First-principles data

formula	case	method	remark	average Br–Ru ICOHP of added Br bonded to 2 Ru [eV]	ICOBI-derived mean bond order of Br–Ru bonds formed by added Br having 2 Ru in the first coordination shell
initially bare Ru(10-10), after adsorbing 1.1 Br per nm²	0.92 nm² cell	r2SCAN+rVV10	from a provisional projection; r2SCAN+rVV10's magnetism here may be an artefact	-2.29	0.38